With r2SCAN, we obtain for PdZrF6 in P-31c, trigonal a shear modulus of 20.8 GPa, a Young's modulus of 51.4 GPa, a Poisson ratio of 0.24, a density of 4.45 g/cm³, a hydrostatic bulk modulus of 30.4 GPa and a universal anisotropy index of 1.9. Calculations on La3Al2CrO9 in P-3m1, trigonal with r²SCAN+U yield a mean Bader basin volume (La) of 16.9 Å³, a mean Bader basin volume (Al) of 3.0 Å³, a mean Bader basin volume (Cr) of 7.0 Å³ and a mean Bader basin volume (O) of 11.4 Å³. Calculations on LiAlTeSe in Cc, monoclinic with r²SCAN+rVV10 yield an electron density of states mass of 0.40 m_e, an effective density of conduction states at 300 K of 6.2e+18 per cm³, a distance to the next conduction band of 0.44 eV, a hole mass of 1.2 m_e, a hole density of states mass of 2.4 m_e and an effective density of valence states at 300 K of 9.5e+19 per cm³. Calculations on CaEuH2Cl2 in P4mm, tetragonal with r2SCAN yield an electron mass (in the ab plane) of 0.58 m_e and an electron mass (along c) of 1.2 m_e. With r²SCAN+rVV10 shifted to the HSE06 gap, we obtain for Zn2Sn2SbP3 in C2, monoclinic a refractive index at long wavelengths of 3.40, an electronic permittivity of 11.5, a refractive index at 589 nm of 4.26, a birefringence at long wavelengths of 0.161, a birefringence at 589 nm of 0.509 and an onset of direct absorption at 1 per μm of 1.20 eV. Calculations on Pb3Po2At2 in C2/m with r²SCAN+rVV10 yield a volume of 40.4 Å³/atom. With r²SCAN+rVV10, we obtain for C13H14F2N6O2 in P-1, triclinic a mean electron effective mass of 4.20 m_e. Calculations on Ti2NiPd6 in Fmmm, orthorhombic with r2SCAN yield a reflectance (450 nm) of 62 %, a reflectance (550 nm) of 57 %, a reflectance (633 nm) of 58 % and a reflectance (650 nm) of 58 %. Calculations on Ag5Ga7 in C2/m, monoclinic with r2SCAN yield a plasma frequency of 5.62 eV, a rms Fermi velocity of 8.46 ×10⁵ m/s, a resistivity times mean free path of 14.3 ×10⁻¹⁶ Ω m², a lowest plasma frequency of 4.76 eV, a highest plasma frequency of 6.71 eV and a resistivity times mean free path along best axis of 10.6 ×10⁻¹⁶ Ω m². With r²SCAN+rVV10, we obtain for Tl2RuCl4F2 in C2/m, monoclinic a hole mass (at 8° from a) of 1.7 m_e, a hole mass (along b) of 5.2 m_e and a hole mass (at 8° from the normal to the ab plane) of 7.6 m_e. With r2SCAN, we obtain for Mo2Cr in Cmcm, orthorhombic a log moment slope with log volume of 6.94 and a hydrostatic bulk modulus of 210 GPa. With r2SCAN, we obtain for Sc8HfZr2 in C2/m an elastic constant (C46) of 0.0 GPa.